First-principles data

Compound & Symmetry & Case & Theory & WF [eV] \\
\hline
orthorhombic Sc$_{2}$SiSe & Cmcm & (001) face, 3.7 Å thick film & r²SCAN+SOC & 3.30 \\
rhombohedral BaMg$_{2}$Ag$_{2}$Ga$_{2}$ & R$\bar{3}$m & (10$\bar{1}$1) face, 7.8 Å thick film & HSE & 3.71 \\
trigonal Ca$_{2}$IrZn$_{6}$ & P$\bar{3}$m1 & (0001) face, 6.0 Å thick film & optPBE-vdW & 4.27 \\
orthorhombic HfCoAl$_{2}$ & Cmcm & (001) face, 13.2 Å thick film & HSE & 3.97 \\